Computed values

According to PBEsol ΔSCF on r2SCAN+rVV10 geometries, a surface Zn atom (bonded to 3 O, and to O of the adsorbate; 1.0 Å below the adsorbate-free surface's top heavy atom) beside the adsorbed product of the step O-Mg(C5H5)* + H2O → O-Mg(OH)* + CpH (earlier: MgCp2 binds at O-H and loses Cp as CpH) on amorphous InGaZnO4 with 6.9 OH groups/nm² (surface coverage 0.86 nm⁻²) (remark: its lab check passed, but had no case like this; one small patch, and a learned potential made the glass; the surface is metastable, as it has a lower form; the product may have lower forms) has a Zn 2p3/2 core-level shift with respect to the substrate line of -0.06 eV.